Simulation summary

crystal; system; method; remark; result
zinc-blende GaAs; sulfur-silicon pair (S_As–Si_Ga); HSE06; shallow levels aren't counted; "highest stable charge state q_max 2 e; lowest charge at which the defect is stable 0 e"
C-type Y2O3; hafnium-nitrogen pair (Hf_Y–N_O); HSE06; "Hf_Y–N_O(+5) may not be converged; shallow levels aren't counted"; highest stable charge state q_max 5 e